Within PBEsol on rescaled r²SCAN geometries, a free-standing 2.33 nm thick (110) film of OsAl (Pm-3m) (11 atomic layers) (remark: not checked against measurements) is found to have an excess energy over the bulk crystal (0 K) of 0.195 eV/atom and an excess energy per nominal surface area (0 K) of 2.71 J/m².
outward migration of oxygen at the Ru(10$\bar{1}$5) stepped surface (15 O* per cell, areal density 14.8 nm⁻², weakest-binding O emerging from its minimum-energy site ≤ 2.15 Å deep to its minimum-energy surface site, other O* staying adsorbed) was studied in r²SCAN+rVV10 on rescaled rev-vdW-DF2 geometries (remark: not checked against measurements; the highest saddle may be that of a move along the surface), where its overall barrier (without zero-point energy) equals 0.73 eV.
An ordered alloy with Bi on 1 of 16 W sites in wolfram (#229) (charge-neutral W$_{15}$Bi cell with Pm-3m symmetry, uniaxial tensile loading along [100], all other stress components relaxed to zero) was studied in r²SCAN, where its strain energy (at 1% tensile strain) equals 1.6 meV/atom, its strain energy (at 2.5% tensile strain) equals 9.7 meV/atom, its strain energy (at 5% tensile strain) equals 35.9 meV/atom, its strain energy (at 7.5% tensile strain) equals 74.7 meV/atom, its strain energy (at 10% tensile strain) equals 122.2 meV/atom and its strain energy (at 12.5% tensile strain) equals 173.9 meV/atom.
the protonolysis reaction PtCl2(CO)2(g) + HBr(g) → PtBrCl(CO)2(g) + HCl(g) was studied in PBE0-D3(BJ)//ωB97X-D3(BJ) (remark: the same calculation in ωB97M-V missed its lab check on transition metals' reaction enthalpies), where its reaction enthalpy at 298 K equals -21.7 kJ/mol.
Within a collision-limit estimate on ωB97M-V//PBE0-D3(BJ), the gas-phase reaction Zn(Me-amd)2 → Zn(Me-amd) + Me-amd (Me-amd: N,N'-dimethylacetamidinato) (remark: not checked against measurements) is found to have a log10 of an upper bound on the high-pressure rate constant in s⁻¹ (200 °C) of -18.9, a log10 of an upper bound on the high-pressure rate constant in s⁻¹ (300 °C) of -11.9 and a log10 of an upper bound on the high-pressure rate constant in s⁻¹ (400 °C) of -7.1.
Within BEEF-vdW on rescaled rev-vdW-DF2 geometries, Ir in place of one Co atom 4.3 Å below the Co/Si-terminated CoSi(100) surface (remark: the same calculation in rev-vdW-DF2 missed its lab check on pure metals; the clean slab may be magnetic) is found to have a substitution energy (Ir taken from solid Ir, Co returned to ferromagnetic solid Co) of 0.24 eV.
Within PW6B95-D3(BJ)//ωB97X-D3(BJ), the reactant-side complex in the gas-phase protolytic ligand exchange ScCl$_{3}$ + CH$_{3}$C(O)OH → Sc(CH$_{3}$C(O)O)Cl$_{2}$ + HCl (singlet spin state) (remark: not checked against measurements) is found to have an enthalpy at 298 K relative to the separated reactants of -159.3 kJ/mol.
an As dangling bond (backed by one Al, one Ga and one In) with added NH2 near the interface of Al2O3 on As-terminated In0.5Ga0.5As(001) (1.1 Å below the upper Al$_{2}$O$_{3}$/As-terminated In$_{0.5}$Ga$_{0.5}$As(001) interface (interface 1), in the In$_{0.5}$Ga$_{0.5}$As) was studied in HISS (remark: one site in one model; the site was built around H, so may be tight; a lower structure may be missing; the passivant also bonds to other atoms; not checked against measurements), where its passivation reaction energy (negative if exothermic) exchanging atoms with N2 molecules and H2 molecules (Fermi level at mid-gap of In0.5Ga0.5As) equals -1.23 eV and its passivation reaction energy (negative if exothermic) from NH3, releasing 1/2 H2 (Fermi level at mid-gap of In0.5Ga0.5As) equals 0.00 eV.
Ni(CO)$_{4}$* on Si-terminated NiSi$_{2}$(111) precovered by N(CH$_{3}$)$_{2}$* at 2.6 nm⁻² (supercell area of 1.15 nm²) was studied in rev-vdW-DF2 (remark: an adsorbed state may be short-lived), where its Ni-C bond length within the adsorbate equals 1.81 Å and its C-O bond length within the adsorbate equals 1.15 Å.
An ordered monolayer of the carboxylic acid C9H18O2 (R-COOH → RCOO* + ½ H2, R = octyl) on pristine Ti(0001) (molecular coverage 3.85 nm⁻², 2 per periodic cell) was studied in BEEF-vdW on rev-vdW-DF2 geometries (remark: this kind of calculation missed its lab check; r2SCAN+rVV10's magnetism here may be an artefact; such changes were mostly too negative; a carboxylate has bent over, and binds through its carbon too; without spin, though the layer may be magnetic), where its change in work function on coating equals -1.39 eV.
The etch step (*Ge)2(*GeH)GeH + Br(g) → (*Ge)2(*GeH)Ge• + HBr(g) (Br• taking H) on hydrogen-passivated Ge(100)-2×1 surface with one hydrogen atom on each dimer atom (cell area 1.28 nm²) was studied in r²SCAN+rVV10 (remark: a state is metallic, and so sensitive to the k-mesh; the gas has taken charge in one state, which semilocal DFT tends to put too low; without the halogen atom's spin-orbit coupling), where its zero-point correction to the adsorption energy before reaction equals 0.01 eV.
Zn migration by the vacancy mechanism in TiSi (Pnma) (on Si's site, paired with a vacancy of Si, axes b < c < a, rich limits set by the pure elements or spontaneous vacancies, ignoring other compounds) was studied in optB86b-vdW on r²SCAN geometries (remark: the same calculation in r2SCAN missed its lab check; diffusion in real samples may be far faster), where its activation energy of diffusion with equilibrium vacancies (Ti-rich) equals 4.11 eV and its activation energy of diffusion with equilibrium vacancies (Si-rich) equals 5.65 eV.
Within r²SCAN, an In atom (bonded to 4 O; to 5 O without the defect; 2.27 Å from the defect) at an O vacancy (charge 0; the missing O was bonded to 3 In; nearest metals In at 1.9 Å, In at 1.9 Å, In at 2.3 Å, Zn at 3.5 Å and Zn at 3.5 Å) in amorphous 3:1:2 indium-gallium-zinc oxide (remark: not checked against measurements; a learned potential made the glass; with the core hole its sign may differ) is found to have an initial-state In 1s binding-energy shift (relative to its element's mean in the defect-free film) of 0.61 eV and an initial-state In 1s binding-energy shift (relative to the same atom without the defect) of 0.44 eV.
Within optB86b-vdW on r²SCAN geometries, Ru on N's site in TaN (P-62m) (remark: not checked against measurements; may not be converged with the cell's size) is found to have a solution energy (against bulk Ru and N2) of 7.83 eV.
the bond scission of adsorbed Ir(CH$_{2}$CHCH$_{2}$)$_{2}$ that gives Ir(CH$_{2}$CHCH$_{2}$)(CH$_{2}$CHCH)* and H* on iridium (111) was studied in r²SCAN+rVV10//rev-vdW-DF2 (remark: the same calculation in rev-vdW-DF2 missed its lab check), where its activation barrier from the adsorbed reactant equals 0.34 eV.
gaseous Se(NEt2)(OH) (name: (diethylamido)(hydroxo)selenium) was studied in binary-encounter-Bethe (BEB) theory on Hartree-Fock orbitals with an ωB97M-V threshold (remark: not checked against measurements), where its total electron-impact ionization cross section at 70 eV equals 18.1 Å², its total electron-impact ionization cross section at 100 eV equals 17.7 Å², its total electron-impact ionization cross section at 200 eV equals 14.1 Å², its total electron-impact ionization cross section at 500 eV equals 8.32 Å² and its total electron-impact ionization cross section at 1000 eV equals 5.04 Å².
Within HSE06-D3(BJ)//r²SCAN+rVV10, the reaction GeH4(g) → GeH3* + H* (dissociative adsorption; GeH3 goes to the N atom and H to the Ga atom) at two top atoms that face each other across a trough (bare Ga and bare N) on bare GaN(10$\bar{1}$0) surface (1.32 nm² supercell) (remark: r2SCAN+rVV10 missed its lab check on barriers) is found to have an activation barrier (from the adsorbed state) of 0.28 eV, a transition-state energy (relative to the separated reactants) of -0.29 eV and a reverse barrier of 1.21 eV.
a SrTiO$_{3}$/SrZrO$_{3}$ superlattice (perovskite structure, (001) orientation) ((3,1) stacking, σ = 0, Pc, pseudocubic setting, a ≤ b, single domain, 0 K, clamped (fixed-strain) response) was studied in r²SCAN+rVV10 with PBEsol's Born charges and ε∞ (remark: this method missed its lab check; the cell is polar, so this may be a frozen ferroelectric's response; its symmetry isn't settled; omits the quantum motion that keeps real SrTiO3 non-polar), where its permittivity between fields of ±1 MV/cm (normal to the layers) equals 86.2, its polarization induced by 1 MV/cm (normal to the layers, in the stiffer sense) equals 7.50 μC/cm², its energy density stored at 1 MV/cm (normal to the layers, in the stiffer sense) equals 3.66 J/cm³, its polarization induced by 1 MV/cm (normal to the layers, in the softer sense) equals 7.59 μC/cm² and its energy density stored at 1 MV/cm (normal to the layers, in the softer sense) equals 3.76 J/cm³.
Within HSE06-D3(BJ)//r²SCAN+rVV10, the ligand transfer F* + AlCl(CH3)2 → Cl* + AlF(CH3)2, which hands Cl to a top La atom (originally bonded to 9 F; already with 2 Cl in place of as many F) on (0001) facet of LaF$_{3}$ (1.33 nm² supercell) (remark: r2SCAN+rVV10 missed its lab check on barriers; a higher saddle may lie on the way; a lower path may exist; the saddle may be that of another motion) is found to have an activation barrier (from the adsorbed state) of 0.62 eV, a transition-state energy (relative to the separated reactants) of -1.34 eV and a reverse barrier (from the adsorbed products) of 1.08 eV.
An ordered alloy with Li on 1 of 16 Mo sites in molybdenum (#229) (charge-neutral Mo$_{15}$Li cell with Pm-3m symmetry, uniaxial tensile loading along [100], all other stress components relaxed to zero) was studied in RPBE, where its true tensile stress (at 13.3% tensile strain) equals 23.7 GPa, its true tensile stress (at 15% tensile strain) equals 23.2 GPa and its true tensile stress (at 17.5% tensile strain) equals 20.3 GPa.
Within PBE0-D3(BJ) on r²SCAN+rVV10 geometries, the reaction Al-O + HF → Al-F + H-O of one molecule with one Al-O bond in glassy MgAl$_{2}$O$_{4}$ (one scissile bond (1.76 Å, chosen for a low TS), attacked Al center bound to 4 O, leaving-group O to 2 Al and 1 Mg at 109° and 151° to the scissile bond) (remark: the same calculation in r2SCAN+rVV10 missed its lab check on reaction energies; a learned potential made the glass; other bonds change too; the search is unsure in glasses with a metal; the attacked bond doesn't fully break) is found to have a reaction energy (from the free gas and the empty glass, negative if favourable) of -0.69 eV.
Within HSE06 on r²SCAN geometries, the O atom (of those within 4 Å) whose 1s level changes most at interstitial H (charge -1) in amorphous 1:3:6 indium-gallium-zinc oxide (remark: such values missed their lab check; a learned potential made the glass; some sites include a lasting rearrangement of the glass; most sites probably have a lower form) is found to have a size of the quadrupole coupling C_Q of ¹⁷O (mean over 32 sites) of 3.95 MHz, a size of the quadrupole coupling C_Q of ¹⁷O (lowest of 32 sites) of 1.29 MHz, a size of the quadrupole coupling C_Q of ¹⁷O (highest of 32 sites) of 5.95 MHz, a scatter (1σ) of the size of the quadrupole coupling C_Q of ¹⁷O (over 32 sites) of 1.24 MHz, a size of the quadrupole coupling C_Q of ¹⁷O (mean over the 5 sites where it's bonded to 2 Ga and 1 Zn) of 4.88 MHz and a size of the quadrupole coupling C_Q of ¹⁷O (mean over the 9 sites where it's bonded to 1 Ga and 2 Zn) of 4.73 MHz.
Within HSE06, interstitial Mn in AlSb (F-43m) (with the pure elements as reservoirs) (remark: a lower state may be missing; the guest may have taken a host atom's site; a hybrid suits this metal reservoir poorly; not checked against measurements) is found to have a formation energy with Fermi level at valence band top (charge -1) of 2.96 eV.
Within r²SCAN+rVV10, a PtSe$_{2}$/CuBiP$_{2}$S$_{6}$ heterostructure (monolayer on polar monolayer) (polar layer strained into a √3×√3 on 1×1 coincidence cell at 30° rotation, with both its copper side and its dipole facing PtSe$_{2}$) (remark: not checked against measurements) is found to have a calculated band gap of 1.50 eV.
Within optB86b-vdW on r²SCAN geometries, an Y$_\text{Cu}$ center in copper dialuminide (#140) (remark: not checked against measurements) is found to have a solution energy (against bulk Y and bulk Cu) of 2.01 eV.
A K$_\text{Ca}$ center in alpha-calcium difluoride was studied in HSE06 (remark: a further charge may be stable; not checked against measurements), where its highest stable charge equals 1 e and its lowest stable charge equals -1 e.
Within optB88-vdW//rev-vdW-DF2, Al(C2H5)2(dmap) adsorbed on Al-terminated Ni2Al3(10-11) (dmap: 1-dimethylamino-2-propoxide) (remark: the same calculation in rev-vdW-DF2 missed its lab check on binding energies) is found to have a harmonic free energy of adsorption at 10 Pa (200 °C) of -0.62 eV, a harmonic free energy of adsorption at 10 Pa (300 °C) of -0.33 eV and a harmonic free energy of adsorption at 10 Pa (400 °C) of -0.04 eV.
a shorted capacitor of wurtzite Al0.67Sc0.33N (0001) between Ti-ended TiN(111) electrodes (8 cation planes thick, ordered alloy with zigzag chains of the rarer cation, rock-salt TiN strained to fit the film, single domain, with In in place of all the outermost cations at its top interface, polarized away from the top interface) was studied in r²SCAN+rVV10 (remark: not checked against measurements; the electrode is strained by up to 5.6%; an interface reacted), where its out-of-plane polarization in the film's middle as a share of the bulk's equals 98 %.
Within LAK with a full core hole on r²SCAN geometries, an O atom (of a hydroxyl; neighbours In at 2.07 Å (which has 5 O), In at 2.14 Å (6 O); H at 0.976 Å; 0.98 Å from the defect) at interstitial H (charge +1; as a hydroxyl; nearest metals In at 2.6 Å, Ga at 2.6 Å, In at 2.8 Å, In at 3.1 Å and In at 3.1 Å) in amorphous 3:2:1 indium-gallium-zinc oxide (broadening of 1 eV, energy axis shifted so the ZnO peak matches experiment) (remark: such values missed their lab check; a learned potential made the glass; includes a lasting rearrangement of the glass) is found to have an onset of the O K-edge absorption (where the cross-section reaches 0.25 Mb) of 533.15 eV, a centroid of the O K-edge absorption (over 528 to 548 eV) of 539.31 eV, a peak energy of the O K-edge absorption (1st of 3 peaks) of 537.3 eV, a peak energy of the O K-edge absorption (2nd of 3 peaks) of 538.6 eV and a peak energy of the O K-edge absorption (3rd of 3 peaks) of 546.5 eV.
The Ga$_\text{Hf}$-Ta$_\text{Hf}$ associate in hafnium zirconate (#7) (polar orthorhombic phase, Hf and Zr in alternate (001) planes, charge 0, atom: O with 1 Ga at 2.06 Å, 2 Zr at 2.17 to 2.36 Å and 1 Ta at 2.21 Å, 2.1 Å from the defect) was studied in PBEsol ΔSCF on r²SCAN geometries (remark: such values missed their lab check), where its core-level O 1s binding-energy shift (relative to the same site in the perfect crystal) equals -0.14 eV and its core-level O 1s binding-energy shift (relative to the mean over O's sites in the perfect crystal) equals 0.08 eV.
A Ta$_\text{Al}$ center in corundum (aluminum(III) oxide) (total magnetization (μB): 1 for q = +1, 2 for q = 0) was studied in r²SCAN (remark: such values missed their lab check), where its emission width at 0 K (electron capture at charge +1) equals 0.72 eV and its emission width at 0 K (hole capture at charge 0) equals 0.69 eV.
An O atom (neighbours Ga at 1.83 Å (which has 3 O), Ga at 1.88 Å (4 O), In at 2.47 Å (6 O); 3.23 Å from the defect) at an O vacancy (charge +1; the missing O was bonded to 1 In and 2 Ga; nearest metals Ga at 1.8 Å, In at 2.0 Å, Ga at 2.2 Å, Zn at 3.0 Å and In at 3.2 Å) in amorphous 2:3:1 indium-gallium-zinc oxide was studied in HSE06 on r²SCAN geometries (remark: not checked against measurements; a learned potential made the glass; this form is never the stable one in HSE06), where its isotropic ¹⁷O hyperfine coupling equals -45.4 MHz, its principal ¹⁷O hyperfine value (smallest in size) equals -35.3 MHz, its principal ¹⁷O hyperfine value (middle in size) equals -35.5 MHz and its principal ¹⁷O hyperfine value (largest in size) equals -65.3 MHz.